DFT results

r²SCAN+rVV10 predicts that CaBiAuSe3 (P2_1/m) has an absorption of a small sphere in water (400 to 700 nm) of 5.9 μm²/μm³ and an absorption of a small sphere in water (700 to 1350 nm) of 3.1 μm²/μm³.
r²SCAN predicts that La4Ni3Pd (Pmm2) has a states at the Fermi level per eV per atom of its element (La 5d) of 0.84, a states at the Fermi level per eV per atom of its element (La 4f) of 0.081, a states at the Fermi level per eV per atom of its element (Ni 3d) of 0.27 and a states at the Fermi level per eV per atom of its element (Pd 4d) of 0.10.
r²SCAN predicts that K3TmSc2O6 (C2/m) has an electron effective mass of 0.79 m_e.
r²SCAN gives V2Mn2Ga (I4mm) an electrons per atom (filled shells, V 3d) of 3.9, a band centre from the Fermi level (filled shells, V 3d) of -1.78 eV, an electrons per atom (filled shells, Mn 3d) of 5.7, a band centre from the Fermi level (filled shells, Mn 3d) of -2.64 eV, an electrons per atom (filled shells, Ga 4s) of 1.2 and a band centre from the Fermi level (filled shells, Ga 4s) of -7.15 eV.
r²SCAN+U predicts that NaNi(SO4)2 (C2/m) has a calculated whole band gap of the insulating spin of 3.67 eV.
r²SCAN+rVV10 predicts that C7H4O2SZn (C2/c) has an elastic constant (C11) of 30.0 GPa, an elastic constant (C12) of 5.6 GPa, an elastic constant (C13) of 6.8 GPa, an elastic constant (C22) of 16.5 GPa, an elastic constant (C23) of 3.3 GPa and an elastic constant (C33) of 26.2 GPa.
r²SCAN shifted to the HSE06 gap predicts that CuCo2FeCr8S16 (R3m) has a calculated onset above band gap of 0.30 eV, an onset of direct absorption at 10 per μm of 1.43 eV, a direct absorption at 589 nm of 36 per μm and an efficiency of an ideal solar cell 0.5 μm thick by direct absorption of 24.3 %.
r²SCAN predicts that YFeGe2 (Pnma) has a volume of 18 Å³/atom.
r²SCAN predicts that BaAg2Zn3 (P6/mmm) has a field gradient Vzz (Zn) of 3.35 ×10²¹ V/m², a field gradient's asymmetry (Zn) of 0.87, a quadrupole coupling size (Zn) of 9.88 MHz and a highest NQR line (Zn) of 2.67 MHz.
r²SCAN+rVV10 gives C18H12CuKN2O2 (P-1) an electron mass (at 2° from a) of 2.8 m_e, an electron mass (at 16° from the normal to the ab plane) of 17 m_e and an electron mass (at 18° from b) of 34 m_e.
r²SCAN predicts that BaPdIn6 (P4/mmm) has a states at the Fermi level of 0.30 per eV per atom.
r²SCAN gives Ba3AlN3 (P6_3/m) a volume of 23 Å³/atom.